DFT results

r²SCAN run on trigonal LiLuS2 (space group P-3m1) finished: high-frequency dielectric constant ε∞ (r2SCAN) = 5.53
r²SCAN run on monoclinic RbZnPO4 (space group P2_1) finished: high-frequency dielectric constant ε∞ (r2SCAN) = 2.53